First-principles data

crystal; space group; theory; enthalpy of formation [eV atom⁻¹]
Mn2NbZr; I4/mmm; r2SCAN; 0.00
CoFe3; P4/nmm; r2SCAN; -0.13
Cl4HgLi2; P-42m; r2SCAN+rVV10; -1.52
GeRhYb; Pnma; r2SCAN; -0.92